Computed values

YAgO₂ in P6₃/mmc
functional: GLLB-SC
calculated E_g,dir − E_g (GLLB-SC): 0.31 eV

Pd3S4Cl2 in C2/m
functional: GLLB-SC
calculated E_g,dir − E_g (GLLB-SC): 0.47 eV

Sr2PbO4 in Pbam
functional: GLLB-SC
calculated E_g,dir − E_g (GLLB-SC): 0.22 eV

RhSeCl in P6₃mc
functional: GLLB-SC
calculated E_g,dir − E_g (GLLB-SC): 0.15 eV

antifluorite disodium selenide in Fm3̄m
functional: GLLB-SC
calculated E_g,dir − E_g (GLLB-SC): 0.00 eV